Computed values

amorphous GaZnO_x (Ga/Zn = 2/1), O atom (bonded to 3 Ga; 2.48 Å from the defect) at interstitial H (charge -1; as H on metal; nearest metals Ga at 1.6 Å, Zn at 2.1 Å, Ga at 2.3 Å, Ga at 2.9 Å and Ga at 3.1 Å) | LAK on r²SCAN geometries (remark: such values missed their lab check; a learned potential made the glass; usually not the lowest form at this charge; includes a lasting rearrangement of the glass) | quadrupole coupling C_Q of ¹⁷O: -4.23 MHz
monoclinic HfO₂, defect pair of an Al substitutional on Hf and a Ta substitutional on Hf, charge +1, spin 1/2, about C1 symmetry, nucleus: Ta with 7 O at 1.95 to 2.24 Å, part of the defect, 4.04 Å from the atom with the most spin | HSE06 (remark: transition-metal guests' couplings missed their lab check; a lower, rearranged state exists; the PAW potential made test molecules' isotropic parts too large; the isotropic part lacks core polarization; in a test radical the isotropic part was over 25% off the all-electron value) | principal ¹⁸¹Ta hyperfine value (smallest in size): 0.57 MHz | principal ¹⁸¹Ta hyperfine value (middle in size): 0.74 MHz | principal ¹⁸¹Ta hyperfine value (largest in size): 1.49 MHz
CCCHC(C)O* → CCCHCC* + O* on θ-CuAl₂(101) (Al/Cu-terminated) | harmonic transition-state theory on rev-vdW-DF2 (remark: this method missed its lab check on barriers; the surface itself rearranges; a much lower path may exist) | log10 of the forward rate constant in s⁻¹ (200 °C): 0.5 | log10 of the forward rate constant in s⁻¹ (300 °C): 2.8 | log10 of the forward rate constant in s⁻¹ (400 °C): 4.3 | log10 of the backward rate constant in s⁻¹ (300 °C, per site at unit coverages): -4.6
orthorhombic Sb2Se3 (Pnma), Ca on Sb's site, on the 4c site with 6 Se neighbours at a mean 2.95 Å | DD-RSH-CAM (remark: this method missed its lab check) | highest stable charge: 1 e | lowest stable charge: -1 e
bare, unpassivated (001) surface of the C54 polymorph of TiSi₂, surface Ti atom (bonded to 8 Si, and to O of the adsorbate; level with the adsorbate-free surface's top heavy atom; one of 2 alike) beside intact adsorbed SO2, surface coverage 0.64 nm⁻² | RPBE ΔSCF on r²SCAN+rVV10 geometries (remark: its lab check passed, but had no case like this; the thin slab distorts; the surface is metastable, as it has a lower form; its calibration, in a metal, may not carry over; at best metastable, as a reacted form is lower) | core-level Ti 2p3/2 binding energy (from the Fermi level, calibrated to one measured line): 453.90 eV
monoclinic ZrO₂, Be substitutional on Zr, μ_tot(q = -1) = 1 μB, μ_tot(q = -2) = 0 μB | DD-r²SCAN (remark: it has rearranged away from the named sites; one charge is never the lowest (negative U); such barriers missed their lab check, and real ones can be far lower) | classical capture barrier from the configuration-coordinate curves (electron capture at charge -1): 1.51 eV
amorphous InZnO_x (In/Zn = 1/2), Zn atom (bonded to 4 O; 3.45 Å from the defect) at an O vacancy holding one H (charge +1; as H on metal; the missing O was bonded to 3 In and 2 Zn; nearest metals Zn at 1.9 Å, In at 2.1 Å, In at 2.5 Å, In at 2.7 Å and Zn at 2.7 Å) | r2SCAN (remark: such values missed their lab check; a learned potential made the glass) | quadrupole coupling C_Q of ⁶⁷Zn: 22.8 MHz | field-gradient asymmetry η: 0.42
HfC (Fm3̄m), vacancy-mediated La diffusion, substitutional on the Hf site, paired with V_Hf | optB86b-vdW on r²SCAN geometries (remark: not checked against measurements) | solute-vacancy binding energy (positive if they attract): 2.40 eV
amorphous 1:2:1 indium-gallium-zinc oxide, In atom (bonded to 5 O; 2.85 Å from the defect) at an O vacancy (charge 0; the missing O was bonded to 1 In and 2 Ga; nearest metals Ga at 1.6 Å, Ga at 1.6 Å, In at 2.9 Å, Ga at 3.1 Å and Zn at 3.1 Å) | r2SCAN (remark: such values missed their lab check, which had only other elements; a learned potential made the glass) | quadrupole coupling C_Q of ¹¹⁵In: 360 MHz | field-gradient asymmetry η: 0.39
the gas-phase dissociative electron attachment e⁻ + Te(NH2)(OtBu) → Te(OtBu)⁻ + NH2 | r²SCAN-D4//ωB97X-D3(BJ) (remark: not checked against measurements) | thermochemical threshold energy at 0 K: 0.48 eV
wurtzite ZnO (P6₃mc), defect pair of a Cu substitutional on Zn and a Li interstitial defect, C1 geometry, q = +1 | PBEsol at r²SCAN's lattice | bond length Li-O (the shortest at the defect): 1.876 Å
uncovered Rh(111) surface, reaction Pt(MeCp)Me3 → Pt(MeCp)Me2* + Me* (dissociative adsorption), A = 0.99 nm² per surface cell | r²SCAN+rVV10 (remark: not checked against measurements; r2SCAN+rVV10's magnetism here may be an artefact) | adsorption energy before reaction (negative if bound): -1.23 eV | reaction energy (from the separated reactants to the product): -0.86 eV
Ni3Si (Pm-3m), Cr migration by the interstitial mechanism | RPBE on r²SCAN geometries | magnetic moment of Cr (at the transition state): 1.18 μB
Ni₃Al (Pm3̄m), I interstitial defect, most stable site, I takes a site of Al and pushes that atom out, I next to 12 Ni, one Al atom moved from its own site to a site of Ni, host Ni displaced off the lattice sites | r2SCAN (remark: run without spin, though r2SCAN would give the crystal moments) | Bader charge of I: 0.07 e | Bader volume of I: 16.6 Å³
beta-Ga2O3 (C2/m), Ca on Ga's site next to Zr on Ga's site, charge +1, spin 1/2, on the Ga site with 6 O at a mean 2.00 Å and the Ga site with 6 O at a mean 2.00 Å, about C1 symmetry, nucleus: Ga with 6 O at 1.93 to 2.07 Å, 2.07 Å from the atom with the most spin | r²SCAN on HSE06 geometries | quadrupole coupling eQVzz/h of ⁶⁹Ga: 12.6 MHz | net spin on the atom (in its Voronoi cell): -0.006 electrons
gaseous Hf(vinyl)(NMe2)3⁺, doublet, cation of: tris(dimethylamido)(vinyl)hafnium | ωB97X-D3(BJ) | Hirshfeld charge on the Hf atom: 0.71 e | Hirshfeld charge on the vinyl ligand: -0.06 e | least positive Hirshfeld charge on one dimethylamido ligand: -0.03 e | most positive Hirshfeld charge on one dimethylamido ligand: 0.39 e | Hirshfeld spin population on the Hf atom: -0.01 | Hirshfeld spin population on the vinyl ligand: 0.01